Calculated properties

DFT (PBEsol) predicts that PbMgZr2O6 (P4/mmm, no. 123) has a volume of 13.8 Å³ per atom.